Compound; Space group; Case; Theory; Result
InGa3Al2N6; Cm; uniaxial [010] strain of +1%; r2SCAN; "lattice parameter along the a axis 11.82 angstrom; lattice parameter b 3.240 angstrom; lattice parameter c 7.625 angstrom; density 5.441 g cm⁻³; mean nearest-neighbor separation 1.935 angstrom; shortest bond length from In to its first coordination sphere 2.085 angstrom"
CrAsSe4; -; nanosheet, -3% equibiaxial in-plane strain; LDA; magnetic moment 0.30 Bohr magnetons per atom